DFT results

monoclinic gallium oxide, zinc dopant on a gallium site (Zn(Ga)), in its lowest form at each charge | hybrid DFT (HSE06) (remark: not checked against measurements) | change in defect formation energy at -1.5% volumetric strain under hydrostatic deformation, charge state -1, Fermi level at the VBM 71 meV | change in defect formation energy at +1.5% volumetric strain under hydrostatic deformation, charge state -1, Fermi level at the VBM -72 meV | change in defect formation energy at -2% biaxial strain in the (001) plane for charge state -1, with the Fermi level at the VBM 133 meV | change in defect formation energy at +2% biaxial strain in the (001) plane for charge state -1, with the Fermi level at the VBM -257 meV | ΔEf (q = -1, EF = E_VBM) at -1% strain under uniaxial stress along [100] 16 meV | ΔEf (q = -1, EF = E_VBM) at +1% strain under uniaxial stress along [100] -19 meV